DFT results

## Cs₂HgTcCl₆ (R-3m, #166)
r2SCAN+rVV10 results
Curie–Weiss temperature: -15 K

## polar LiOsO₃
r2SCAN shifted to the HSE06 gap results
index of refraction at 589 nm for light polarized perpendicular to the c-axis: 5.67
index of refraction for c-polarized light (589 nm): 6.57